1. Pt3Au (No. 187): r²SCAN+rVV10 formation energy from the elements 0.05 eV/atom